Calculated properties

crystal, symmetry, functional, result
Sc3Au2Zn2, Cmmm, r2SCAN, occupation n_3d per Sc atom 2.0; barycentre of the filled part of the Sc 3d band referenced to the Fermi energy -1.96 eV; occupation n_5d per Au atom 9.6; barycentre of the filled part of the Au 5d band referenced to the Fermi energy -5.04 eV; occupation n_3d per Zn atom 9.9; barycentre of the filled part of the Zn 3d band referenced to the Fermi energy -7.59 eV
Sr3LaAl3TaO12, Amm2, r2SCAN, occupation n_5d per Ta atom 2.4; barycentre of the filled part of the Ta 5d band referenced to the Fermi energy -4.52 eV; occupation n_2p per O atom 5.1; barycentre of the filled part of the O 2p band referenced to the Fermi energy -2.30 eV
Na5NdW4O16, "I41/a, tetragonal", r2SCAN, "occupation n_5d per Nd atom 1.1; neodymium 5d band centre (filled states only, valence band top at zero) -2.76 eV; occupation n_5d per W atom 3.2; tungsten 5d band centre (filled states only, valence band top at zero) -3.37 eV; occupation n_2p per O atom 4.9; oxygen 2p band centre (filled states only, valence band top at zero) -1.77 eV"
Ba2Au6GaAl, C2/m, r2SCAN, occupation n_4p per Ga atom 2.8; barycentre of the filled part of the Ga 4p band referenced to the Fermi energy -3.33 eV; occupation n_3p per Al atom 2.8; barycentre of the filled part of the Al 3p band referenced to the Fermi energy -3.39 eV
LaY3P4, "Cmmm, orthorhombic", r2SCAN, occupation n_5d per La atom 2.0; occupation n_4f per La atom 0.2; barycentre of the filled part of the La 4f band referenced to the Fermi energy -1.48 eV; occupation n_4d per Y atom 1.9; occupation n_3p per P atom 4.0; barycentre of the filled part of the P 3p band referenced to the Fermi energy -1.99 eV
Eu3BiHf4O14, "R-3m, rhombohedral", r2SCAN, "occupation n_5d per Eu atom 1.1; europium 5d band centre (filled states only, valence band top at zero) -2.93 eV; occupation n_4f per Eu atom 6.2; europium 4f band centre (filled states only, valence band top at zero) -1.00 eV; occupation n_6s per Bi atom 1.8; bismuth 6s band centre (filled states only, valence band top at zero) -7.98 eV"
WMo2Te4Se2, "P-6m2, hexagonal", r2SCAN+rVV10, "occupation n_5d per W atom 4.9; tungsten 5d band centre (filled states only, valence band top at zero) -3.22 eV; occupation n_4d per Mo atom 5.5; molybdenum 4d band centre (filled states only, valence band top at zero) -2.23 eV; occupation n_5s per Te atom 1.8; tellurium 5s band centre (filled states only, valence band top at zero) -11.26 eV"
Ca5AuPb4, "P4/mmm, tetragonal", r2SCAN, occupation n_5d per Au atom 9.8; barycentre of the filled part of the Au 5d band referenced to the Fermi energy -4.59 eV; occupation n_6s per Pb atom 1.8; barycentre of the filled part of the Pb 6s band referenced to the Fermi energy -8.54 eV; occupation n_6p per Pb atom 3.5; barycentre of the filled part of the Pb 6p band referenced to the Fermi energy -1.83 eV
LiGdOS, "P4/nmm, tetragonal", r2SCAN, "occupation n_5d per Gd atom 1.4; gadolinium 5d band centre (filled states only, valence band top at zero) -2.71 eV; occupation n_4f per Gd atom 7.1; gadolinium 4f band centre (filled states only, valence band top at zero) -2.97 eV; occupation n_2p per O atom 4.8; oxygen 2p band centre (filled states only, valence band top at zero) -2.36 eV"
Au14InSb, "Amm2, orthorhombic", r2SCAN, occupation n_5d per Au atom 9.7; barycentre of the filled part of the Au 5d band referenced to the Fermi energy -4.35 eV; occupation n_5s per In atom 1.4; barycentre of the filled part of the In 5s band referenced to the Fermi energy -6.08 eV; occupation n_5p per In atom 2.4; barycentre of the filled part of the In 5p band referenced to the Fermi energy -4.44 eV
La5Re2O12, "C2/m, monoclinic", r2SCAN, "occupation n_2p per O atom 4.8; oxygen 2p band centre (filled states only, valence band top at zero) -4.01 eV"
Zr3Au4Ga2, "C2/m, monoclinic", r2SCAN, occupation n_4p per Ga atom 2.6; barycentre of the filled part of the Ga 4p band referenced to the Fermi energy -3.37 eV